Simulation summary

[r2SCAN] Ir2ZrSi, (001) thin film, around 10 Å in thickness, indices relative to the ordered structure's axes, outermost Ir exchanged for Ru: near-Fermi-level density of states (DOS, window half-width ≈ 0.2 eV) = 0.709 states/eV per atom
[PBEsol+D3(BJ)] rhombohedral Al4C3 (R-3m), S incorporated on the C sublattice (S_C) (6-fold site), substitution level 1/21 (remark: doubtful: it includes the strain energy of another functional's geometry): substitution energy E_sub = 0.63 eV
[r2SCAN] hexagonal CuKSe (P63/mmc), neutral Cu on the Se site (Cu_Se), 24 atoms per supercell (remark: doubtful: the moment doesn't fit the electron count, so bands are partly filled on this k-mesh): net spin magnetisation per cell = 0.556 Bohr magnetons, maximum local spin moment = 0.056 Bohr magnetons
[LDA] tetragonal Cd2GeSe4 (I-4): calculated widest DOS gap near the Fermi level EF = 0.852 eV, calculated energy of the lowest unoccupied state relative to the highest occupied state = 0.852 eV
[r2SCAN] CaMg2PAs (P3m1), neutral Ca vacancy, 45-atom cell (remark: doubtful: the moment doesn't fit the electron count, so bands are partly filled on this k-mesh): net spin magnetisation per cell = 1.246 Bohr magnetons, maximum local spin moment = 0.094 Bohr magnetons
[PBEsol] monoclinic Cd4S3Te (Cm): reciprocal of the direction-averaged inverse hole effective mass = 0.215 m0
[HSE06] monoclinic NiPd3Fe2 (C2/m), (100) face, 3.9-Å-thick slab: work function Φ = 4.13 eV
[TASK] tetragonal UCs2O4 (I4/mmm), (100) face, 10.9-Å-thick slab: valence band maximum below the vacuum level = 2.94 eV